Calculated properties

r2SCAN predicts that CoAuCuBi₃ (P3̄m1) (P = 3 GPa) has a ΔV/V of -3.104 %.

PBEsol gives CrAu5 (C2/m) (+1% uniaxial strain along [001]) a magnetization M of 0.0 Bohr magnetons per atom.

RPA@r2SCAN gives ScAl₂GaN₄ (Cmmm) a formation energy per atom of -1.2 eV atom⁻¹.

r2SCAN predicts that Lu₅Se₄O (I4/mmm) has a formation energy per atom of -1.9 eV atom⁻¹.